Cs4 F9 Na1 O3 Sn1 W1 (R3m, No. 160)
functional: r2SCAN
shear modulus: 13 GPa
Young's modulus: 34 GPa

Bi1 O1 Y2 (P4/nmm, No. 129)
functional: r2SCAN
shear modulus: 39 GPa
Young's modulus: 101 GPa

H1 O2 Tl1 (P2₁/c, No. 14)
functional: r2SCAN+rVV10
shear modulus: 36 GPa
Young's modulus: 98 GPa

Fe1 Ge1 Ni1 (F4̄3m, No. 216)
functional: r2SCAN
shear modulus: 61 GPa
Young's modulus: 161 GPa

Mg24 O32 Pb1 Zn7 (Pm3̄m, No. 221)
functional: r2SCAN
shear modulus: 108 GPa
Young's modulus: 265 GPa

Mo2 Pd1 (P2₁/m, No. 11)
functional: r2SCAN
shear modulus: 81 GPa
Young's modulus: 219 GPa

As1 S4 Zr3 (R3̄m, No. 166)
functional: r2SCAN
shear modulus: 20 GPa
Young's modulus: 50 GPa

Co1 La1 Si3 (I4mm, No. 107)
functional: r2SCAN
shear modulus: 76 GPa
Young's modulus: 188 GPa